Computed values

At the HSE06 level, Be on B's site next to Be on B's site in h-BN (P63/mmc) (at the measured lattice, charge +1, spin 3/2, about C1 symmetry, nucleus: Be with 3 N at 1.54 to 1.58 Å, part of the defect, 1.58 Å from the atom with the most spin) shows a smallest-magnitude principal ⁹Be hyperfine value of 1.10 MHz, a principal ⁹Be hyperfine coupling of middle magnitude of 2.60 MHz and a ⁹Be hyperfine tensor principal value of greatest absolute size of 3.02 MHz.

At the HSE06 level, Be on Si's site in 4H-SiC (P63mc) (4H polytype, charge 0, spin 1, on the hexagonal site of Si, about Cs symmetry, nucleus: Be with 3 C at 1.77 to 2.06 Å, part of the defect, 2.06 Å from the atom with the most spin) shows a smallest-magnitude principal ⁹Be hyperfine value of 3.98 MHz, a principal ⁹Be hyperfine coupling of middle magnitude of 4.06 MHz and a ⁹Be hyperfine tensor principal value of greatest absolute size of 6.63 MHz.